r2SCAN predicts that an O atom (bonded to 3 In and 1 Ga; 2.60 Å from the defect) at an O vacancy holding two H (charge +2; as one H on metal and a hydroxyl; the missing O was bonded to 2 In and 2 Ga; nearest metals Ga at 1.9 Å, In at 2.2 Å, In at 2.3 Å, Ga at 3.3 Å and Ga at 3.5 Å) in amorphous InGaO_x (In/Ga = 2/1) (remark: such values missed their lab check; a learned potential made the glass) has a ¹⁷O QCC (C_Q) of -2.75 MHz and an asymmetry ηQ of the quadrupole coupling tensor of 0.36.
HSE06 on r²SCAN geometries gives an O atom (bonded to 2 Ga and 1 Zn; 2.98 Å from the defect) at an O vacancy holding one H (charge +1; as H on metal; the missing O was bonded to 3 Ga; nearest metals Ga at 1.7 Å, Ga at 2.1 Å, Ga at 3.0 Å, Ga at 3.0 Å and Zn at 3.1 Å) in amorphous GaZnO_x (Ga/Zn = 2/1) (remark: such values missed their lab check; a learned potential made the glass) a ¹⁷O QCC (C_Q) of 4.20 MHz.